Calculations on the band of the bend of OH bonded to two Hf (the 3rd highest in wavenumber of 4 such; one mode per cell) at the reacting site after the step O-H* + WF6 → O-WF5* + HF on hydroxylated m-HfO2(-111) with 2.3 terminal and 2.3 bridging OH groups per nm² (A_cell = 1.3 nm²) with DFT (PBEsol) (remark: such values missed their lab check in r2SCAN+rVV10; the product may have lower forms; less sure, as it couples to atoms that were held) yield a harmonic frequency of 887 1/cm.
With LAK on r2SCAN geometries, we obtain for a Ga atom (bonded to 5 O; 2.65 Å from the defect) at interstitial H (charge -1; as a hydroxyl; nearest metals In at 2.5 Å, Ga at 2.6 Å, In at 2.8 Å, In at 2.8 Å and Zn at 2.9 Å) in reduced-density amorphous InGaZnO4 (ρ = 5.53 g cm⁻³) (remark: such values missed their lab check; a learned potential made the glass; it may ionize in a larger cell; metals trap two of the electrons, and in HSE06 such forms are almost never as stable as charge +1; the sign means little, as η is near 1) a ⁷¹Ga quadrupolar coupling constant C_Q of 12.9 MHz.
Calculations on Mo_3 on the (101) surface of α-cristobalite SiO2 bearing 4.9 F atoms per nm² (lowest-energy isomer identified, without surface reaction) with r2SCAN+rVV10 (remark: this method missed its lab check; rests on an intact structure that is metastable against reacting with the surface; the flat form isn't level) yield a binding energy per atom relative to isolated adatoms (positive = bound) of 1.66 eV, a detachment energy of one atom to an isolated adatom of 2.44 eV, an energy per atom relative to the bulk metal of 4.11 eV and a cohesive energy per atom of the adsorbed cluster, including its bonding to the surface, vs. free atoms (positive = bound) of 1.87 eV.
Calculations on an I atom (bonded to Hf) of intact adsorbed HfI4 on O(2×1)/Mo(110) with threefold-hollow adsorption at θ_O = 0.5 (surface coverage 0.89 nm⁻²) with r2SCAN on r2SCAN+rVV10 geometries (remark: a charge-transfer final state, so the main line may lie higher) yield a Bader atomic charge q(I) in the core-hole final state, hole charge counted of 0.04 e and an adsorbate Bader electron gain in the core-hole state (overstates charge transfer) of 0.75.
With transition-state theory on rev-vdW-DF2//r2SCAN+rVV10, we obtain for the reaction Hf(OtBu)4 → Hf(OtBu)3* + OtBu* (Hf(OtBu)4 = tetrakis(tert-butoxo)hafnium) at a full inhibitor layer of butanal (bound by butanal → C4H7O* + ½ H2; 3.8 per nm²) on bare ruthenium(0001) (surface cell area 1.57 nm², p = 10 Pa) (remark: not checked against measurements; the inhibitors move aside, over an unknown barrier; with estimated vibrations) a log k (base 10, k in s⁻¹) for the surface reaction from the adsorbed state at 250 °C of -20.4.
Calculations on Si in Fd-3m (shear plane (001), shear direction [100], remaining stresses zero) with RPBE (remark: the same calculation in r2SCAN missed its lab check; in r2SCAN an instability sets in before the peak) yield a τ_ideal (true shear stress, first peak) of 12.9 GPa.
With BEEF-vdW on rev-vdW-DF2 geometries, we obtain for an ordered monolayer of the carboxylic acid C12H24O3 (R-COOH → RCOO* + ½ H2, R = 11-hydroxyundecyl) on (110) face of bare tungsten (1-molecule cell, 4.72 molecules/nm²) (remark: this kind of calculation missed its lab check; such changes were mostly too negative) a work function difference (coated minus uncoated) of -1.67 eV.
With PBEsol on r2SCAN+rVV10 geometries, we obtain for a free-standing β-Ga2O3 (001) slab (C2/m phase) with 6 cation layers (indexed with a = 12.2 Å, b = 3.0 Å, c = 5.8 Å, clean slab biaxially strained by -2%) (remark: not checked against measurements) a surface energy per unit area (mean of both faces, relative to the equally strained crystal) of 1.58 J/m2, an energy relative to the bulk β (C2/m) phase without strain of 320.6 meV per cation, an energy of the equally strained crystal that it was cut from relative to the bulk β (C2/m) phase without strain of 26.2 meV per cation and an abs(E_vac(top face) − E_vac(bottom face)) of 0.00 eV.